crystal; space group; system; theory; median speed of heat-carrying phonons along the lowest-κ direction [km s⁻¹]; κ-weighted median phonon lifetime for transport along the least conductive direction [ps]
titanium trialuminide; I4/mmm; calculated at 600 K; DFT-r2SCAN; 3.2; 3.8